Simulation summary

We ran RPBE on one adsorbed Ta atom on an Au(111) substrate (remark: the same calculation in r2SCAN+rVV10 missed its lab check on metal adatoms; the adatom is metastable, as it's lower once it enters or rearranges the surface) and found that its atomic adsorption energy with respect to the isolated atom (negative means binding) is -3.804 eV.